| formula | symmetry | case | theory | theoretical VBM–CBM gap [eV] |
|---|---|---|---|---|
| C3Ge2Si | No. 156 | - | HSE06 | 2.24 |
| TlLiZn3O4 | No. 8 | - | DD-r²SCANH+SOC | 3.48 |
| GaAl2Bi3 | Pmn21 | - | vdW-DF3-opt2 | 0.00 |
| SrZn2TeO6 | R-3 | - | HSE06 | 4.32 |
| TiAu4 | No. 87 | +1.5% strain applied along the [100] axis | r²SCAN-L | 0.00 |
| LaAuGa | No. 44 | - | r²SCAN+SOC | 0.00 |
| BaScAgSe3 | No. 63 | - | GAM | 1.10 |
| GeAs2Te4 | R-3m | - | r²SCAN+rVV10 | 0.26 |
| MgLaCu2Al | No. 119 | - | PBEsol+SOC | 0.00 |
| Li2Be2PBi | No. 99 | - | r²SCAN | 0.71 |
| LiLaNBr | R3m | - | HSE06 | 3.19 |
| Pb2AlTaO6 | No. 225 | - | HSE06 | 3.78 |